First-principles data

hybrid DFT (HSE06) gives Mn3Fe (P63/mmc) a density of electronic states g(E) within roughly 0.2 eV on either side of the Fermi level of 0.814 states/eV per atom.
r2SCAN-L predicts that AuPb (P63/mmc) has a density of electronic states g(E) within roughly 0.2 eV on either side of the Fermi level of 0.356 states/eV per atom and an average Fermi velocity of 11.29 10⁵ m/s.
MVS gives CuInSn2O6 (R3) (-4.5% uniaxial strain along [0001], other dimensions held) a density of electronic states g(E) within roughly 0.2 eV on either side of the Fermi level of 0.732 states/eV per atom.
DFT (r2SCAN) gives CoNiGeSi (Pm) (ε$_{biax}$ = +0.5% in the (001) plane) a density of electronic states g(E) within roughly 0.2 eV on either side of the Fermi level of 0.312 states/eV per atom, an E$_{strain}$ of 0.574 meV per atom and an average in-plane stress (σ$_{xx}$ + σ$_{yy}$)/2 (tensile > 0) of 1.572 GPa.